DFT results

LDA predicts that Sn3SbBi3 [No. 2] has a density of states within about 0.4 eV of the Fermi level of 0.536 states/eV per atom. rev-vdW-DF2 gives PtIn2 [Fm-3m] a density of states within about 0.4 eV of the Fermi level of 0.403 states/eV per atom. HSE06 predicts that a substitutional Ga impurity at the Au site in TiRhPtAu [No. 119] (1/8 substitution) has a density of states within about 0.4 eV of the Fermi level of 0.350 states/eV per atom. optB86b-vdW predicts that RhBi4 [No. 12] has a density of states within about 0.4 eV of the Fermi level of 0.552 states/eV per atom. HSE06 gives a substitutional Ag impurity at the Zr site in ZrNi2Si2 [No. 139] (1/5 substitution) a density of states within about 0.4 eV of the Fermi level of 0.357 states/eV per atom. PBEsol predicts that a substitutional Y impurity at the Hf site (12-fold site) in Hf4ZrRh [No. 123] (doped with 6.25% yttrium) has a density of states within about 0.4 eV of the Fermi level of 1.069 states/eV per atom. vdW-DF2 predicts that the neutral Ge vacancy (site 1 of 4) in ordered Sn0.5Ge0.5 [No. 160] (supercell size: 32 atoms) has a density of states within about 0.4 eV of the Fermi level of 0.191 states/eV per atom. LDA predicts that the neutral Ru vacancy in Ta2NbRu [No. 225] (supercell size: 32 atoms) has a density of states within about 0.4 eV of the Fermi level of 0.785 states/eV per atom.